Computed values

Formula, Space group, Functional, Remark, Mixing energy relative to YNi₅ and YPt₅ in the P6/mmm structure [meV/atom]
YNiPt4, Cmmm, r2SCAN, doubtful: it includes the strain energy of another functional's geometry, -67.79